{"compound": "ordered Hf0.5Ti0.5O2", "space_group": "Cm", "system": "(010) biaxial strain, ε = +3%", "method": "MACE-MPA-0 (machine-learned potential)", "elastic strain energy [meV per atom]": 19.53, "⟨σ∥⟩ (tension positive) [GPa]": 7.211}
{"compound": "ordered AlAs0.5P0.5", "space_group": "P-4m2", "system": "-1.5% uniaxial deformation along [110], cell otherwise fixed", "method": "DFT-r2SCAN", "elastic strain energy [meV per atom]": 2.017, "σ (uniaxial, tension positive) [GPa]": -1.928}
{"compound": "InGaAlSb3", "space_group": "P3m1", "system": "+1.5% biaxial strain in the (0001) plane", "method": "DFT-PBE", "elastic strain energy [meV per atom]": 4.062, "⟨σ∥⟩ (tension positive) [GPa]": 1.341}
{"compound": "SnHfS2Se2", "space_group": "P3m1", "system": "biaxially strained by -4.5% in the (0001) plane, cell otherwise fixed", "method": "PBE+D3(BJ)", "elastic strain energy [meV per atom]": 50.64, "⟨σ∥⟩ (tension positive) [GPa]": -8.307}
{"compound": "Zn5MgO6", "space_group": "Cm", "system": "(001) biaxial strain, ε = +2.4%", "method": "rigid-ion Morse (force field)", "elastic strain energy [meV per atom]": 6.122, "⟨σ∥⟩ (tension positive) [GPa]": 3.070}
{"compound": "Ga5InPAs5", "space_group": "Cm", "system": "(010) biaxial strain, ε = -1.5%", "method": "DFT-PBE", "elastic strain energy [meV per atom]": 4.778, "⟨σ∥⟩ (tension positive) [GPa]": -2.058}
{"compound": "ordered Ge1.5Si1.5N4", "space_group": "Pm", "system": "(010) biaxial strain, ε = +1%", "method": "DFT-PBEsol", "remark": "doubtful", "elastic strain energy [meV per atom]": 3.055}
{"compound": "Re4KRbAs4", "space_group": "C2/m", "system": "(010) biaxial strain, ε = +1%", "method": "SevenNet-0 (machine-learned potential)", "remark": "doubtful: it relaxed to a cell whose proportions differ from the given one's by over 8%", "elastic strain energy [meV per atom]": 0.567, "⟨σ∥⟩ (tension positive) [GPa]": 0.349}